Calculated properties

According to revTPSS, magnesium cadmium tin telluride (MgCdSn$_8$Te$_{10}$) (P4/m, tetragonal) (remark: doubtful) has an electronic density of states near the Fermi level (within about 0.4 eV) of 0.122 states/eV per atom.